Simulation summary

Task: estimate the PBEsol result for wz-GaN with a cation-site Gd concentration of 8.33% ((0001) film at 0% biaxial strain, one quasi-random Ga44Gd4N48 cell) (remark: the same calculation in r2SCAN+rVV10 missed its lab check).
Answer: optical permittivity perpendicular to c 6.15 and optical permittivity along c 6.32

Task: estimate the RPBE//rev-vdW-DF2 result for an adlayer of OH on Si/Ti-terminated Ti5Si3(0001) (1.44 nm² cell) (remark: not checked against measurements; its magnetic state may differ from rev-vdW-DF2's; the program warned about an electronic state).
Answer: mean formation energy per adsorbate (0.7 per nm², against H2O(g) and H2(g)) -1.76 eV and mean formation energy per adsorbate (2.8 per nm², against H2O(g) and H2(g)) -1.50 eV

Task: estimate the r2SCAN with half a core hole result for an O atom (neighbours Ga at 1.97 Å (which has 5 O), In at 2.06 Å (5 O), Ga at 2.17 Å (5 O), In at 2.22 Å (6 O)) in am-InGaZnO4 (defect-free, quenched sample 8, 1 eV broadening, energy scale calibrated to ZnO's measured peak) (remark: not checked against measurements; a learned potential made the glass).
Answer: peak cross-section of the O K-edge absorption (1st of 2 peaks) 1.58 Mb and peak cross-section of the O K-edge absorption (2nd of 2 peaks) 0.87 Mb

Q: What does harmonic transition-state theory on rev-vdW-DF2 give for the elementary step *AlH(Me-amd) → *AlH + *Me-amd on Cu(111) (Me-amd: N,N'-dimethylacetamidinate) (remark: this method missed its lab check on barriers; DFT didn't follow the whole path)?
A: The log10 of the forward rate constant in s⁻¹ (200 °C) is -0.7, the log10 of the forward rate constant in s⁻¹ (300 °C) is 1.5, the log10 of the forward rate constant in s⁻¹ (400 °C) is 3.0 and the log10 of the backward rate constant in s⁻¹ (300 °C, per site at unit coverages) is 11.8.

Q: What does transition-state theory on rev-vdW-DF2//r2SCAN+rVV10 give for the reaction N-H* + Hf(NMe2)4 → N-Hf(NMe2)3* + HNMe2 (Hf(NMe2)4 = tetrakis(dimethylamido)hafnium) at a full inhibitor layer of acetylacetone (enol) (bound by Hacac + NH2* → C5H7O2* + NH3; 3.4 per nm²) on a-Si3N4 with an areal density of 4.3 per nm² for NH2 and 4.3 per nm² for NH (1.16 nm² cell, gas at 10 Pa) (remark: not checked against measurements; from a constrained structure, not a true saddle; its edge-sharing tetrahedra may be unusually reactive; one patch of a glass that a learned potential made; the final products' energy is unknown; the slab has a lower form; with estimated vibrations)?
A: The log10 of the net rate per site in s⁻¹, ignoring competing reactions (150 °C) is -68.4, the log10 of the net rate per site in s⁻¹, ignoring competing reactions (250 °C) is -56.6 and the log10 of the net rate per site in s⁻¹, ignoring competing reactions (350 °C) is -48.6.

Q: What does r2SCAN give for C on O's site next to C on O's site in monoclinic HfO2 (P21/c) (charge 0, on the O site with 4 Hf at 2.14 to 2.25 Å and the O site with 3 Hf at 2.04 to 2.14 Å)?
A: The Bader charge of Hf (mean over 2 atoms 2.0 Å from the defect's centre) is 2.43 e, the Bader charge of O (one atom 2.7 Å from the defect's centre) is -1.34 e, the Bader charge of Hf (one atom 2.7 Å from the defect's centre) is 2.61 e, the Bader charge of O (one atom 2.8 Å from the defect's centre) is -1.36 e, the Bader charge of O (one atom 2.9 Å from the defect's centre) is -1.29 e and the Bader charge of O (one atom 3.0 Å from the defect's centre) is -1.35 e.

Q: What does PBEsol ΔSCF on r2SCAN+rVV10 geometries give for a C atom (in C6H10; bonded to 2 H and 2 C; one of 2 alike) of reacted 3-hexyne (turned into C7H13 (with CH3 from the slab, on Si)) on amorphous SiO2 surface at a coverage of 4.1 Si-CH3 groups per nm² (coverage 0.69 per nm²) (remark: not checked against measurements; one small patch, and a learned potential made the glass; other products may be lower)?
A: The core-level C 1s binding-energy shift (relative to C bonded to 2 H and 2 C in gaseous hexyne) is -1.88 eV.

Task: estimate the B2GP-PLYP-D3(BJ)//ωB97X-D3(BJ) result for the Hf(NH2) + F⁻ channel of DEA to gaseous HfF(NH2) (remark: not checked against measurements; the spin-orbit correction may lower a closed shell slightly too much).
Answer: thermochemical threshold energy at 0 K 3.53 eV

Task: estimate the ωB97X-D3(BJ) result for gaseous Mo(PhEt)(CO)3 (name: tricarbonyl(ethylbenzene)molybdenum).
Answer: zero-point energy 5.054 eV

Task: estimate the HSE06 on r2SCAN+rVV10 geometries result for wz-ZnO with a cation-site Mg concentration of 16.7% ((0001) film at 0% biaxial strain, one quasi-random Zn40Mg8O48 cell, uniform polarization reversal through the layered hexagonal structure) (remark: not checked against measurements).
Answer: switching barrier 260.6 meV per formula unit

Q: What does ωB97M-V//ωB97X-D3(BJ) give for gaseous CF3C(OH)CC(O)CF3 (remark: not checked against measurements)?
A: The adiabatic electron affinity is 3.38 eV.

Task: estimate the PBEsol result for V lattice sites left vacant at random in VSi2 (vanadium disilicide) (P6222) (5.8 per 100 lattice sites, or 17% of the V sites).
Answer: density 4.41 g/cm³ and volume change from the perfect crystal with as many sites (uncertain by 0.5 points or more) -1.2 %

Q: What does scalar-relativistic ωB97M-V give for the F + Cs system (two neutral atoms in free space) (lowest electronic state found, relative to the separate atoms) (remark: not checked against measurements)?
A: The interaction energy (0.5 Å apart) is 959.3 eV, the interaction energy (0.6 Å apart) is 553.3 eV, the interaction energy (0.7 Å apart) is 341.5 eV, the interaction energy (0.8 Å apart) is 212.7 eV, the interaction energy (0.9 Å apart) is 129.2 eV and the interaction energy (1 Å apart) is 77.33 eV.

Q: What does r2SCAN give for interstitial C at the coincidence interface of C54 TiSi2(001) with Ru(0001) (most stable interstitial site, one solute atom per 0.79 nm², matched at 1:3 surface cells, rotated by 29.9°, Ru strained by 2% and 1.4%, with a the shortest axis and c the longest) (remark: not checked against measurements; an idealized interface, with no sites tried inside the Ru)?
A: The segregation energy from an interstitial site in bulk TiSi2 (negative if bound) is -0.72 eV.

Task: estimate the a collision-limit estimate on ωB97M-V//PBE0-D3(BJ) result for the gas-phase reaction LiF → Li + F (remark: not checked against measurements).
Answer: log10 of an upper bound on the high-pressure rate constant in s⁻¹ (200 °C) -47.7, log10 of an upper bound on the high-pressure rate constant in s⁻¹ (300 °C) -36.7 and log10 of an upper bound on the high-pressure rate constant in s⁻¹ (400 °C) -28.9

Q: What does PBEsol on HSE06 geometries give for the Al_Ga-N_i associate in hexagonal gallium nitride (charge +1, spin 1, about Cs symmetry, nucleus: Ga with 4 N at 1.90 to 1.98 Å, 2.68 Å from the atom with the most spin) (remark: the isotropic part lacks core polarization)?
A: The isotropic ⁶⁹Ga hyperfine coupling a is 62.1 MHz and the axial ⁶⁹Ga hyperfine coupling b (A∥ = a + 2b) is 12.3 MHz.

Task: estimate the ωB97X-D3(BJ) result for gaseous Ru(CO)3(NCMe)⁺ (doublet, cation of: (acetonitrile)tricarbonylruthenium).
Answer: shortest Ru-C distance (center to ligand) 1.920 Å, longest Ru-C distance (center to ligand) 1.996 Å, Ru-N distance 2.088 Å, smallest C-Ru-C angle 90 degrees, largest C-Ru-C angle 180 degrees and smallest C-Ru-N angle 90 degrees

Q: What does r2SCAN + a Boltzmann size-effect model give for WAlB (tungsten aluminum boride) (Cmcm) (averaged over orientations, single crystal with fully diffuse surfaces) (remark: not checked against measurements; its bulk resistivity comes from a calculation that missed its lab check)?
A: The thin-film resistivity at 295 K (5 nm thick) is 62.7 μΩ cm, the thin-film resistivity at 295 K (10 nm thick) is 46.8 μΩ cm, the thin-film resistivity at 295 K (20 nm thick) is 38.1 μΩ cm and the thin-film resistivity at 295 K (50 nm thick) is 32.8 μΩ cm.

Task: estimate the LAK on r2SCAN geometries result for an O atom (bonded to 3 In; to 4 In without the defect; 3.36 Å from the defect) at interstitial H (charge +1; as a hydroxyl; nearest metals In at 2.5 Å, In at 2.7 Å, In at 2.7 Å, Ga at 2.8 Å and Ga at 2.9 Å) in indium gallium oxide (amorphous, 3 In per 1 Ga) (remark: such values missed their lab check; a learned potential made the glass; includes a lasting rearrangement of the glass).
Answer: quadrupole coupling C_Q of ¹⁷O 6.76 MHz

Q: What does HSE06 on r2SCAN geometries give for an O atom (bonded to 2 In and 1 Ga; 3.45 Å from the defect) at an O vacancy holding two H (charge +2; as one H on metal and a hydroxyl; the missing O was bonded to 3 In; nearest metals In at 1.9 Å, In at 2.1 Å, In at 2.3 Å, In at 3.1 Å and Ga at 3.3 Å) in amorphous indium gallium zinc oxide with an atomic ratio of In:Ga:Zn = 2:1:1 (remark: such values missed their lab check; a learned potential made the glass)?
A: The quadrupole coupling C_Q of ¹⁷O is 3.26 MHz.

Task: estimate the harmonic transition-state theory on RPBE//rev-vdW-DF2 result for Ru(acac)3* → Ru(CH3C(O)CHC(CH2)O)(acac)2* + H* on Ru(0001) (acac: acetylacetonate) (remark: close to its periodic image, so may depend on the cell's size).
Answer: log10 of the backward rate constant in s⁻¹ (300 °C, per site at unit coverages) 7.6

Q: What does ωB97M-V//ωB97X-D3(BJ) give for the gas-phase dissociation Si(NEt2)⁺ → Si⁺ + NEt2 (remark: not checked against measurements)?
A: The dissociation energy at 0 K is 5.89 eV.

Task: estimate the r2SCAN result for the H_i-H_i associate in cubic boron arsenide (F-43m) (charge 0, C3v symmetry, atom: the defect's H nearest to B, with 1 B as neighbours) (remark: the cell may be too small).
Answer: on-site force constant (stiffest axis, with all other atoms held) 23.7 eV/Å², on-site force constant (middle axis, with all other atoms held) 4.75 eV/Å², on-site force constant (softest axis, with all other atoms held) 4.74 eV/Å² and harmonic zero-point energy with H less that with D 85 meV

Q: What does RPBE//rev-vdW-DF2 give for cleavage of hydrogen from surface-bound SiH3CH3, with SiH2CH3 and H both staying adsorbed, on tetragonal MoSi2(112) terminated by silicon?
A: The energy of the transition state relative to the gas-phase reactant is 0.65 eV.